According to rev-vdW-DF2, TeSe (No. 123) (remark: doubtful) has a ΔH_mix from the Cmmm end members Te and Se of -39.11 meV per atom. According to PET-OMAD-S (machine-learned potential), TeSe3 (No. 65) has a ΔH_mix from the Cmmm end members Te and Se of -17.11 meV per atom.